Calculated properties

## Rb6H4ClF in C2/m, on the lattice of K6H4ClF
hybrid DFT (HSE06) results
calculated E_g^dir: 4.502 eV

## Sr₂NiCuAs₂ in P6̄m2
hybrid DFT (HSE06) results
calculated bandgap energy: 0.00 eV